Computed values

At the r2SCAN level, a neutral Sn vacancy in SnSi3 [Pmmn] (32-atom cell, Sn-rich) shows a formation energy E_f of 3.4 eV.
According to HSE06, the (001) face of In6Pt4Ba [#121] (10.0 Å slab) has a calculated band gap of 0.0 eV.
According to SevenNet-l3i5 (machine-learned potential), FePdP [P4/nmm] has an elastic stiffness c44 of 54.77 GPa, a Hill-averaged Poisson ratio of 0.382, a longitudinal wave speed c_L in a polycrystal of 5.909 km s⁻¹, a transverse elastic wave velocity in the polycrystal of 2.580 km s⁻¹ and a θ_D from the mean sound velocity of 373.9 K.
At the PET-OMat-S (machine-learned potential) level, a Pt_Rh center in In9Rh2 [#14] (1/8 substitution) shows a substitution energy E_sub of -0.1 eV.
According to PBEsol, a Mo_W center in WHfSi [#62] (12.5% Mo doping) has a DOS within ~0.4 eV of E_F of 0.405 states/eV per atom.
At the PET-OMAD-S (machine-learned potential) level, the (100) face of RhRuCaC2 [#119] (11.1 Å slab) shows a surface energy σ of 1.5 J/m^2.
At the r2SCAN level, Ni4PtMn3 [#65] shows a longitudinal wave speed c_L in a polycrystal of 5.219 km s⁻¹, a transverse elastic wave velocity in the polycrystal of 2.715 km s⁻¹ and a θ_D from the mean sound velocity of 390.5 K.
According to r2SCAN, Ge substituting for P (next to 3 Ga and 1 In) in InGa3P2As2 [R3m] (1 in 8) has an a-axis lattice constant of 4.000 Å, a length of lattice vector c of 39.77 Å, an average distance from the dopant site to its 4 nearest neighbors of 2.456 Å and a ΔV_atom/V_atom of 0.581 %.